Task: estimate the PBEsol result for Co₂Fe₇ in P-31m.
Answer: density of states within about 0.2 eV of the Fermi energy 1.567 states/eV per atom

Q: What does LAK give for MgHg₂SSe₂ in P3m1?
A: The density of states within about 0.2 eV of the Fermi energy is 0.303 states/eV per atom.

Q: What does TM give for Ti₃Co in P6₃/mmc (on the lattice of Ti3Ga)?
A: The density of states within about 0.2 eV of the Fermi energy is 1.778 states/eV per atom.

Task: estimate the HSE06 result for HfTiMnCo in P4mm.
Answer: density of states within about 0.2 eV of the Fermi energy 0.261 states/eV per atom and Fermi-surface average of v_F 3.599 10⁵ m/s

Task: estimate the PBEsol result for Sc₂TeS in R3m.
Answer: density of states within about 0.2 eV of the Fermi energy 0.215 states/eV per atom and Fermi-surface average of v_F 2.984 10⁵ m/s

Task: estimate the HSE06+D3(BJ) result for TaS₂ in P-3m1 (on the lattice of TaSe2).
Answer: density of states within about 0.2 eV of the Fermi energy 0.463 states/eV per atom and Fermi-surface average of v_F 5.908 10⁵ m/s

Q: What does PBEsol give for BaSrZn₂Sn₂ in P-3m1?
A: The density of states within about 0.2 eV of the Fermi energy is 0.255 states/eV per atom, the isotropic shear modulus μ (Hill approximation) is 28.76 GPa, the VRH Young's modulus is 69.86 GPa, the C11 is 100.1 GPa, the C12 is 22.42 GPa and the C13 is 26.67 GPa.

Q: What does PBEsol give for VRh₃ in Pm-3m?
A: The density of states within about 0.2 eV of the Fermi energy is 0.584 states/eV per atom and the Fermi-surface average of v_F is 4.916 10⁵ m/s.

Q: What does r2SCAN give for LaGaSi in P-6m2?
A: The density of states within about 0.2 eV of the Fermi energy is 0.294 states/eV per atom, the unscreened plasma frequency along c is 2.561 eV, the product of resistivity and electron mean free path, averaged over directions is 33.01 10⁻¹⁶ Ω m², the resistivity–mean free path product in the basal plane is 29.47 10⁻¹⁶ Ω m² and the (ρλ)_c is 43.43 10⁻¹⁶ Ω m².

Q: What does PBEsol give for Mg3RhCd2 in P4/mmm (on the lattice of Mg3RhAg2)?
A: The density of states within about 0.2 eV of the Fermi energy is 0.305 states/eV per atom.

Task: estimate the rVV10 result for Ta₂NbIr in Fm-3m.
Answer: density of states within about 0.2 eV of the Fermi energy 0.448 states/eV per atom and Fermi-surface average of v_F 3.405 10⁵ m/s

Q: What does r2SCAN+SOC give for YFeO₃ in R-3c?
A: The density of states within about 0.2 eV of the Fermi energy is 0.130 states/eV per atom, the largest on-site spin moment is 4.149 μB and the highest atom-resolved orbital moment m_L in absolute value is 0.013 μB.